Computed values

When Rb4HCl3 in Cmmm, #65 is calculated with DFT-r2SCAN, the a is 9.214 Å, the unit-cell edge length b is 13.01 Å, the unit cell dimension c is 4.601 Å, the mass per unit volume is 2.704 g/cm³, the average nearest-neighbor distance is 3.213 Å and the minimum first-shell distance around H is 3.167 Å.
When MgHfN2 in R-3m, #166 (-0.5% uniaxial strain along [0001]) is calculated with DFT-r2SCAN, the a is 3.175 Å, the unit cell dimension c is 15.23 Å, the mass per unit volume is 8.649 g/cm³, the average nearest-neighbor distance is 2.211 Å, the minimum first-shell distance around Hf is 2.193 Å and the maximum first-shell bond length around hafnium is 2.193 Å.
We ran DFT-r2SCAN on Cd2Sn2AsP2Sb in C2 and found that its a is 13.51 Å, its unit-cell edge length b is 6.084 Å, its unit cell dimension c is 6.181 Å, its mass per unit volume is 5.276 g/cm³, its average nearest-neighbor distance is 2.602 Å and its angle between the a and c axes of the conventional cell is 116.7 degrees.
When Al4P2AsSb in Pmm2, #25 (at 1 GPa) is calculated with DFT-r2SCAN, the a is 4.009 Å, the unit-cell edge length b is 8.030 Å, the unit cell dimension c is 5.666 Å, the mass per unit volume is 3.337 g/cm³, the average nearest-neighbor distance is 2.426 Å and the minimum first-shell distance around As is 2.427 Å.
Experimentally, unstrained MgTe (wurtzite, P63mc) has a density of 3.85 g/cm³. Experimentally, unstrained MgTe (zincblende, F-43m) has a = 6.42 Å. When MgTe in F-43m, #216 (-1% biaxial strain in the (111) plane) is calculated with DFT-r2SCAN, the a is 6.436 Å, the mass per unit volume is 3.786 g/cm³, the average nearest-neighbor distance is 2.784 Å, the minimum first-shell distance around Te is 2.784 Å, the maximum first-shell bond length around tellurium is 2.794 Å and the strain perpendicular to the (111) plane is 0.755 %.
We ran DFT-PBEsol on Co4Pt5 in I4/mmm and found that its a is 8.055 Å, its unit cell dimension c is 3.671 Å, its mass per unit volume is 16.89 g/cm³ and its average nearest-neighbor distance is 2.585 Å.
We ran DFT-r2SCAN on In5AlAs3Sb3 in P3m1, #156 and found that its a is 4.435 Å, its unit cell dimension c is 21.73 Å, its mass per unit volume is 5.345 g/cm³ and its average nearest-neighbor distance is 2.650 Å.
We ran DFT-r2SCAN on Ga2AlN3 in P3m1, #156 (+2% uniaxial strain along [0001]) and found that its a is 3.144 Å, its unit cell dimension c is 7.881 Å, its mass per unit volume is 5.132 g/cm³, its average nearest-neighbor distance is 1.927 Å, its minimum first-shell distance around N is 1.905 Å and its maximum first-shell bond length around nitrogen is 1.987 Å.